DFT results

| Formula | Symmetry | Functional | Electron mass parallel to the b-axis [mₑ] | Electron effective mass in a direction tilted 15 degrees from the c axis [mₑ] | Effective electron mass at 15° to the a* axis [mₑ] |
|---|---|---|---|---|---|
| Ce₃N₂Sb₂ | C2/m | DFT-r2SCAN | 5.4 | 6.5 | 27 |